YAlC(110) surface (space group Cmcm, no. 63), 16.2 Å film by r2SCAN meta-GGA => surface energy 2.17 J/m2
PdAuBi$_4$(010) surface (space group P2$_1$/c, no. 14), 13.6 Å film by PET-OMat-S (machine-learned potential) => surface energy 0.33 J/m2
HfTa$_3$C$_2$As$_2$(11$\bar{2}$0) surface (space group P3m1, no. 156), 5.0 Å film by r2SCAN meta-GGA => surface energy 2.35 J/m2
CoPt2Cu (space group I4/mmm), (100) surface, 5.7 Å film by vdW-DF-C09 (remark: doubtful: it includes the strain energy of another functional's geometry) => surface energy 2.79 J/m2
KGaSe$_2$(001) surface (space group C2/c, no. 15), 10.7 Å film by SCAN+rVV10 (remark: doubtful: it includes the strain energy of another functional's geometry) => surface energy 0.40 J/m2
Co$_5$Cu(11$\bar{2}$0) surface (space group P$\bar{6}$m2, no. 187), 4.9 Å film by MEAM (force field) => surface energy 2.02 J/m2
Fe$_8$Co$_2$Si(100) surface (space group C2/m, no. 12), 20.6 Å film by PET-OMat-S (machine-learned potential) => surface energy 2.76 J/m2
MgNb$_2$Ir$_2$(100) surface (space group P4/mbm, no. 127), 11.5 Å film by r²SCAN+SOC => surface energy 2.64 J/m2
CaZnIn(10$\bar{1}$0) surface (space group P$\bar{6}$2m, no. 189), 18.8 Å film by DFT (PBEsol) => surface energy 0.81 J/m2
Pb$_5$SnTe$_6$(010) surface (space group C2/m, no. 12), 20.4 Å film by r2SCAN meta-GGA => surface energy 0.33 J/m2
lanthanum sesquiselenide (La$_2$Se$_3$) (space group P2$_1$/m, no. 11), (001) surface, 8.4 Å film by HSE06 hybrid DFT => surface energy 0.86 J/m2
Cu$_3$In$_2$(0001) surface (space group P$\bar{3}$m1, no. 164), 21.5 Å film by DFT-LDA (remark: doubtful: it includes the strain energy of another functional's geometry) => surface energy 1.19 J/m2
Mn2TiS4 (space group C2/m), (010) surface, 8.2 Å film by DFT-LDA (remark: doubtful: it includes the strain energy of another functional's geometry) => surface energy 1.03 J/m2
Ca$_4$In$_2$O(110) surface (space group I4$_1$/amd, no. 141), 8.6 Å film by r2SCAN meta-GGA => surface energy 0.86 J/m2
Sc$_6$O$_5$(010) surface (space group C2/m, no. 12), 14.1 Å film by DFT (PBEsol) => surface energy 1.81 J/m2
Ga$_3$P$_2$As(010) surface (space group Cc, no. 9), 17.5 Å film by DFT-LDA (remark: doubtful: it includes the strain energy of another functional's geometry) => surface energy 0.90 J/m2
BaPd5Ga2 (space group Immm), (010) surface, 10.6 Å film by HSE06 hybrid DFT (remark: doubtful: it includes the strain energy of another functional's geometry) => surface energy 1.15 J/m2
Zr$_4$AuGa(101) surface (space group P4/mcc, no. 124), 4.2 Å film by r2SCAN meta-GGA => surface energy 1.69 J/m2
Ta$_2$NbW$_3$(010) surface (space group Cmmm, no. 65), 20.4 Å film by r2SCAN meta-GGA => surface energy 2.98 J/m2
Sc$_3$VRu$_4$(110) surface (space group P4/mmm, no. 123), 8.8 Å film by PET-OMat-S (machine-learned potential) => surface energy 1.87 J/m2
Ta$_4$InSe$_4$S$_4$(001) surface (space group F$\bar{4}$3m, no. 216), 10.4 Å film by DFT (PBEsol) => surface energy 0.35 J/m2
Ga$_2$PAs(11$\bar{2}$0) surface (space group R$\bar{3}$m, no. 166), 9.8 Å film by r²SCAN+rVV10 (remark: doubtful: it includes the strain energy of another functional's geometry) => surface energy 0.97 J/m2
TaAu$_2$Cu(110) surface (space group P4mm, no. 99), 10.1 Å film by PET-OMAD-S (machine-learned potential) => surface energy 1.72 J/m2
AgCu3 (space group R-3m), (11-20) surface, 4.0 Å film by PET-OMat-S (machine-learned potential) => surface energy 1.31 J/m2
NaBeSb(11$\bar{2}$0) surface (space group P6$_3$/mmc, no. 194), 6.2 Å film by r2SCAN meta-GGA => surface energy 0.77 J/m2
SrPd$_2$Ge$_2$(100) surface (space group I4/mmm, no. 139), 6.6 Å film by PET-OMat-S (machine-learned potential) => surface energy 0.76 J/m2
AuCu$_2$(001) surface (space group I4$_1$/amd, no. 141), 23.0 Å film by r2SCAN meta-GGA => surface energy 1.20 J/m2
Sr$_2$Zn$_3$(110) surface (space group Cmce, no. 64), 9.9 Å film by HSE06 hybrid DFT (remark: doubtful: it includes the strain energy of another functional's geometry) => surface energy 0.59 J/m2
HgP2 (space group P43212), (001) surface, 14.7 Å film by HISS (remark: doubtful: it includes the strain energy of another functional's geometry) => surface energy 0.41 J/m2
Ga3AlAs4 (space group P3m1), (11-20) surface, 4.0 Å film by r2SCAN meta-GGA => surface energy 0.57 J/m2
Ba$_2$In(100) surface (space group Pnma, no. 62), 7.8 Å film by PET-OMat-S (machine-learned potential) => surface energy 0.35 J/m2
Ti5Au2Al (space group I4/mmm), (100) surface, 8.0 Å film by HSEsol (remark: doubtful: it includes the strain energy of another functional's geometry) => surface energy 1.98 J/m2